Computed values

At the CCSD(T)//ωB97X-D3(BJ) level, the gas-phase dissociative ionization e⁻ + HfF4(NCMe) → HfF3(NCMe) + F⁺ + 2 e⁻ (NCMe: acetonitrile) (remark: not checked against measurements) shows a thermochemical threshold energy at 0 K of 23.86 eV.
At the ωB97M-V//ωB97X-D3(BJ) level, the electron-impact appearance of AlCl₂⁺ from gaseous AlCl₂(hmds), with neutral hmds and 2 e⁻ as co-products (hmds: bis(trimethylsilyl)amido) (remark: not checked against measurements) shows a thermochemical threshold energy at 0 K of 12.68 eV.
At the CCSD(T)//ωB97X-D3(BJ) level, the Cl⁻ + WCl$_{2}$Br$_{2}$⁺ ion-pair channel of gas-phase WCl$_{3}$Br$_{2}$ under electron impact (remark: not checked against measurements; some of this molecule's thresholds have a large triples correction) shows a thermochemical threshold energy at 0 K of 7.11 eV.
At the B2GP-PLYP-D3(BJ)//ωB97X-D3(BJ) level, the gas-phase dissociative ionization e⁻ + SeMe(OSiMe3) → SeMe + OSiMe3⁺ (rearranged) + 2 e⁻ (remark: not checked against measurements) shows a thermochemical threshold energy at 0 K of 8.73 eV.
According to PBE0-D3(BJ)//ωB97X-D3(BJ), the gas-phase ion-pair formation e⁻ + SiH(NMe2)3 → SiH(NMe2)2⁻ + NMe2⁺ (rearranged) + e⁻ (remark: not checked against measurements) has a thermochemical threshold energy at 0 K of 8.87 eV.
According to r2SCAN-D4//ωB97X-D3(BJ), the gas-phase dissociative ionization e⁻ + TeH(NMe2) → TeH + NMe2⁺ (rearranged) + 2 e⁻ (remark: not checked against measurements) has a thermochemical threshold energy at 0 K of 7.43 eV.
At the ωB97M-V//ωB97X-D3(BJ) level, the gas-phase dissociative ionization e⁻ + MnCp(CO)(CNMe) → MnCp(CNMe) + CO⁺ + 2 e⁻ (CNMe: methyl isocyanide) (remark: not checked against measurements; a ground state's spin is unsure; spin-contaminated) shows a thermochemical threshold energy at 0 K of 14.98 eV.
According to CCSD(T)//ωB97X-D3(BJ), the gas-phase ion-pair formation e⁻ + Mo(CO)(PH3) → Mo(PH3)⁻ (as loosely held pieces) + CO⁺ + e⁻ (remark: not checked against measurements; some of this molecule's thresholds have a large triples correction; a ground state's spin is unsure; the neutral has a lower form) has a thermochemical threshold energy at 0 K of 14.66 eV.
At the CCSD(T)//ωB97X-D3(BJ) level, the gas-phase ion-pair formation e⁻ + GeMe(OMe)2 → Ge(OMe)2⁺ (rearranged) + CH3⁻ + e⁻ (remark: not checked against measurements) shows a thermochemical threshold energy at 0 K of 9.92 eV.
According to CCSD(T)//ωB97X-D3(BJ), the gas-phase dissociative electron attachment e⁻ + SnH3(OSiMe3) → SnH3 + OSiMe3⁻ (remark: not checked against measurements) has a thermochemical threshold energy at 0 K of 1.13 eV.
According to CCSD(T)//ωB97X-D3(BJ), the gas-phase dissociative electron attachment e⁻ + SiF2(OSiMe3) → SiF2⁻ + OSiMe3 (remark: not checked against measurements) has a thermochemical threshold energy at 0 K of 3.51 eV.
At the ωB97M-V//ωB97X-D3(BJ) level, the gas-phase ion-pair formation e⁻ + MnCp(CO)(NH3) → Mn(CO)(NH3)⁺ + Cp⁻ + e⁻ (remark: not checked against measurements; a ground state's spin is unsure) shows a thermochemical threshold energy at 0 K of 6.87 eV.